compound  symmetry  case  functional  electronic density of states near the Fermi level (within about 0.4 eV) [states/eV per atom]
Ag5CuSn2  Fmm2, #42  neutral Ag monovacancy (site 2 of 5), 32-atom cell  HSE  0.249
Pd5Ag2Bi  C2/m, #12  -  GGA-PBEsol  0.442
Pt2AuCu5  I4/mmm, #139  -  HSEsol  0.240
Ca3Ag2Zn2P4  P-3m1, #164  -  HSE  0.026